Computed values

GeSnTe2 (No. 6), negative charge carriers (e⁻); r²SCAN + SOC (remark: The undoped crystal's own electrons and holes change the coefficient by 10 μV/K or more up to 10¹⁸ per cm³ at 300 K, up to 10¹⁹ at 600 K and up to 10²⁰ at 900 K, and the second set's often at heavier doping and lower temperature too. Those values, of which some even have their sign reversed, hang on the gap, and on giving electrons and holes the same relaxation time. r2SCAN usually makes a gap too narrow. HSE06 gives these bands a gap of 0.16 eV); Seebeck coefficient at 300 K (doping 1e+19 per cm³): -130 μV/K; Seebeck coefficient at 300 K (doping 1e+20 per cm³): -90 μV/K; Seebeck coefficient at 300 K (doping 1e+21 per cm³): -53 μV/K